With PBEsol, we obtain for B2 MnPd (Pm3̄m, #221) (-1% biaxial strain parallel to (110)) (remark: not the ground state) a net magnetic moment of 2.2 μB/atom.

Calculations on SrLaCo₂N₂ (P4̄m2, #115) (at the lattice parameters of SrLaRh₂N₂) with HSE06 yield a net magnetic moment of 0.5 μB/atom.

Calculations on wolframite-type NiMoO₄ with M05 (remark: not the ground state) yield a net magnetic moment of 0.3 μB/atom.

With r2SCAN, we obtain for Ir₂NiAu₂ (R3̄m, #166) a net magnetic moment of 0.1 μB/atom.

Calculations on EuMn₂P₂ (P3̄m1, #164) with PBEsol+U+SOC yield a net magnetic moment of 2.1 μB/atom.

With r²SCAN+rVV10, we obtain for Co3Cd2B2 (Cmmm) a net magnetic moment of 0.6 μB/atom.

Calculations on EuNiZnAl2 (I4mm) with rVV10+U yield a net magnetic moment of 1.4 μB/atom.

Calculations on MnS₂ (R3̄m, #166) with rVV10 yield a net magnetic moment of 1.0 μB/atom.